Calculated properties

| Crystal | Case | Functional | Remark | Result |
|---|---|---|---|---|
| interstitial O in amorphous In-Zn oxide (In:Zn = 1:2) | at a site where it rests at charge 0 as a peroxide ion, with O bonded to Zn at 1.97 Å, Zn at 2.08 Å, and O bonded to In at 2.13 Å, In at 2.23 Å, Zn at 2.42 Å | r2SCAN | a learned potential made the glass; not checked against measurements, and a related check on crystals missed; the RPA puts such levels lower in energy; one site in one model | (2−/0) thermodynamic transition level below the conduction band edge 0.26 eV |
| O_i in amorphous InGaZnO<sub>4</sub> with a low mass density of 4.75 g/cm³ | at a site where it rests at charge 0 as a peroxide ion, with O bonded to Zn at 1.95 Å, In at 2.15 Å, and O bonded to Zn at 2.12 Å, In at 2.29 Å, In at 2.31 Å | HSE06 (relaxed in HSE06) | a learned potential made the glass; not checked against measurements, and a related check on crystals missed; one site in one model | (2−/1−) thermodynamic transition level below the conduction band edge 1.25 eV; (2−/1−) thermodynamic transition level above the valence band edge 1.51 eV |